Simulation summary

HfNbN₂ (P4/mmm)
functional: DFT (PBEsol)
remark: doubtful
formation energy: -1.54 eV/atom

SnPbGe2 (P-4m2)
functional: DFT (PBEsol)
density: 6.541 g/cm³
mean distance to the nearest neighbour: 2.675 Å
lattice constant a: 4.387 Å
lattice constant c: 6.216 Å
mean distance from the Pb site to its 4 nearest neighbours: 2.715 Å

SiO₂ (Fd-3m), (111) biaxial strain, ε = +1%
functional: DFT (PBEsol)
energy relative to the unstrained cell: 2.994 meV/atom
mean in-plane stress, positive in tension: 2.773 GPa

Hf₃VN₄ (Pm-3m)
functional: DFT (PBE)
remark: doubtful
formation energy: -1.45 eV/atom

PbCdTe₂ (R3m)
functional: rSCAN
calculated smallest direct gap: 1.690 eV

YIn₂GaN₄ (Cm)
functional: r2SCAN meta-GGA
hole mass (harmonic mean over directions): 1.152 m_e

HfPtGe₂ (Pmn2₁), (001) biaxial strain, ε = -1%
functional: PET-OMAD-S (machine-learned potential)
energy relative to the unstrained cell: 1.600 meV/atom
mean in-plane stress, positive in tension: -1.488 GPa

Hf₃GeO₈ (Amm2), constrained to the Hf₃ZrO₈ lattice
functional: HSEsol
calculated band gap: 3.31 eV

FePt3Si4 (R3)
functional: TPSS
density of states within about 0.2 eV of the Fermi level: 0.433 states/eV per atom

IrCu (P-6m2)
functional: DFT (PBEsol)
density: 16.28 g/cm³
mean distance to the nearest neighbour: 2.633 Å
lattice constant a: 2.652 Å
lattice constant c: 4.283 Å
mean distance from the Ir site to its 12 nearest neighbours: 2.642 Å

Pt₃NiGe₂Si₂ (Pm), strained +3% in shear between [010] and [100]
functional: r2SCAN meta-GGA
density of states within about 0.2 eV of the Fermi level: 0.265 states/eV per atom

GaAl₃Sb₄ (Pmm2)
functional: SCAN
density of states within about 0.2 eV of the Fermi level: 0.560 states/eV per atom

hcp Er
functional: DFT (PBEsol)
remark: not the ground state
density of states within about 0.2 eV of the Fermi level: 8.190 states/eV per atom
mean Fermi velocity: 0.510 10⁵ m/s
spin polarisation near the Fermi level: -87.55 %
largest spin moment on one atom: 2.332 μB
experiment: ordered moment 9 μB (hcp, for Er, neutron diffraction)

Al₂TeSe (R3m)
functional: PBEsol0
calculated smallest direct gap: 2.505 eV

Ag₂Mn₃VO₈ (R-3m)
functional: r2SCAN meta-GGA
calculated band gap: 0.00 eV

SnBi4Te7 (P-3m1), +3.6% biaxial strain in the (0001) plane
functional: rev-vdW-DF2
calculated smallest direct gap: 0.148 eV